Relaxed structures from a DFT study of Sc on Hf's site next to W on Hf's site in HfZrO4 (Pc); polar orthorhombic phase, Hf and Zr in alternate (001) planes

They can include metastable forms, forms that only their symmetry keeps from distorting, and reference structures, such as a clean host or a free molecule. Many lattices were held, and may come from another functional. Learned potentials proposed many of the starting structures, and made any amorphous part.

A supercell with the defect (22 Hf, 96 O, 1 Sc, 1 W and 24 Zr atoms, net moment 1 μB), relaxed in HSE06:
144
Lattice="-5.2731 -10.1022 5.0861 -5.25 5.0511 -10.1482 5.2808 -5.0511 -10.1641" pbc="T T T"
Zr -0.113 -1.141 -17.802
O -1.405 -4.875 -16.488
O -1.382 0.185 -16.507
O -0.728 -2.215 -16.023
Hf -2.433 -6.235 -15.224
Hf 0.188 -3.867 -15.238
Hf -2.425 -1.17 -15.236
O -3.804 -5.222 -13.968
O -1.166 -4.873 -13.964
O -3.807 -0.175 -13.971
O -1.175 0.174 -13.974
O -1.903 -2.188 -13.454
O -4.525 -7.908 -13.366
O -1.896 -7.233 -13.428
O -4.536 -2.866 -13.429
O 0.716 -2.872 -13.435
Zr -2.779 -8.91 -12.681
Zr -5.4 -6.238 -12.675
Zr -0.131 -6.245 -12.685
Zr -2.762 -3.867 -12.687
Zr 2.484 -3.861 -12.688
Zr -0.137 -1.182 -12.686
Zr -2.778 1.188 -12.681
O -4.04 -10.283 -11.404
O -1.403 -9.92 -11.405
O 1.252 -5.271 -11.375
O -4.023 -5.232 -11.404
O 3.741 -5.029 -11.424
O -1.385 -4.871 -11.41
O -4.033 -0.182 -11.407
O -1.406 0.175 -11.411
O -0.712 -7.255 -10.875
O -5.971 -7.24 -10.858
O -3.34 -2.853 -10.88
O 1.908 -2.862 -10.889
O -5.97 -2.191 -10.865
O -0.713 -2.21 -10.882
O -3.375 2.208 -10.875
O -3.332 -7.912 -10.845
W 2.853 -6.232 -10.155
Hf 0.195 -3.885 -10.155
Hf -2.441 -11.277 -10.149
Hf -5.069 -8.915 -10.14
Hf 0.173 -8.921 -10.13
Hf -2.436 -6.227 -10.141
Hf -5.072 -3.875 -10.139
Hf -2.439 -1.181 -10.145
Hf -5.072 1.167 -10.133
O -3.818 -10.282 -8.883
O -1.181 -9.932 -8.888
O 1.487 -5.301 -8.917
O -3.808 -5.225 -8.882
O -6.444 -4.878 -8.878
O -1.165 -4.886 -8.883
O 4.029 -4.883 -8.93
O -3.821 -0.169 -8.885
O -6.453 0.193 -8.868
O -1.183 0.172 -8.886
O 3.296 -7.179 -8.487
O -1.927 -12.29 -8.367
O 0.719 -2.904 -8.359
O -7.176 -2.181 -8.35
O -1.91 -2.187 -8.354
O -4.557 -7.922 -8.338
O 0.702 -7.94 -8.335
O -7.192 -7.233 -8.341
O -1.919 -7.236 -8.344
O -4.543 -2.864 -8.348
O -4.577 2.189 -8.345
Zr -0.155 -11.315 -7.587
Zr -2.783 -8.92 -7.602
Zr 2.476 -8.922 -7.611
Zr -0.146 -6.25 -7.597
Zr -5.419 -6.237 -7.595
Zr -8.065 -3.862 -7.576
Zr -2.775 -3.865 -7.6
Zr 2.5 -3.875 -7.638
Zr -5.415 -1.19 -7.595
Zr -0.138 -1.192 -7.615
Zr -2.783 1.194 -7.599
O 1.23 -5.221 -6.352
O -4.043 -10.283 -6.328
O 1.224 -10.262 -6.347
O -1.41 -9.912 -6.33
O -9.305 -5.24 -6.331
O -4.042 -5.23 -6.324
O -6.672 -4.864 -6.319
O -1.406 -4.87 -6.326
O -4.048 -0.173 -6.323
O -1.408 0.18 -6.328
O -0.757 -12.317 -5.848
O -3.356 -7.902 -5.795
O 1.907 -7.884 -5.828
O -6.003 -7.255 -5.795
O -0.72 -7.246 -5.792
O 1.92 -2.851 -5.806
O -8.602 -2.819 -5.821
O -3.346 -2.848 -5.795
O -5.969 -2.195 -5.788
O -0.713 -2.196 -5.807
O -3.357 2.201 -5.795
Hf -2.432 -11.293 -5.076
Hf -5.085 -8.922 -5.063
Hf 0.184 -8.924 -5.074
Hf -7.734 -6.21 -5.064
Hf -2.45 -6.229 -5.066
Hf -5.081 -3.874 -5.061
Hf 0.191 -3.868 -5.077
Hf -2.444 -1.178 -5.06
Sc 0.22 -13.936 -5.031
O -3.828 -10.289 -3.809
O -1.189 -9.927 -3.816
O -9.084 -5.24 -3.775
O -3.818 -5.227 -3.801
O -6.455 -4.874 -3.801
O -1.191 -4.873 -3.807
O -3.82 -0.177 -3.795
O -1.181 0.191 -3.785
O -1.926 -12.279 -3.271
O -4.561 -7.915 -3.275
O -7.197 -7.232 -3.263
O -1.922 -7.233 -3.272
O -4.546 -2.87 -3.264
O 0.696 -2.873 -3.263
O -1.913 -2.194 -3.292
Zr -2.789 -8.922 -2.536
Zr -5.423 -6.23 -2.517
Zr -0.15 -6.242 -2.531
Zr -2.767 -3.864 -2.542
Zr -0.137 -1.175 -2.52
O -4.046 -10.277 -1.257
O -1.416 -9.91 -1.252
O -4.049 -5.167 -1.245
O -1.415 -4.858 -1.247
O -3.368 -7.882 -0.741
O -5.993 -7.247 -0.724
O -3.338 -2.737 -0.711
O -0.779 -2.183 -0.671
Hf -2.454 -11.275 0.01
Hf -5.086 -8.923 0.008
Hf -2.454 -6.23 0.017
O -3.838 -10.279 1.263
O -3.817 -5.215 1.269
O -4.557 -7.908 1.777
